First-principles data

3C-SiC, Cl-on-C substitution, [defect] = 1×10²⁰ cm⁻³, q = +1, ignoring scattering from mobile carriers | r2SCAN + T-matrix and Boltzmann transport (remark: this method missed its lab check on dopants that give free carriers) | mean phonon-defect scattering rate from the mass change alone (2 THz): 0.048 ns⁻¹ | mean phonon-defect scattering rate from the mass change alone (3 THz): 0.27 ns⁻¹ | mean phonon-defect scattering rate from the mass change alone (4 THz): 1.0 ns⁻¹ | mean phonon-defect scattering rate from the mass change alone (6 THz): 8.7 ns⁻¹ | mean phonon-defect scattering rate from the mass change alone (8 THz): 44 ns⁻¹ | mean phonon-defect scattering rate from the mass change alone (12 THz): 22 ns⁻¹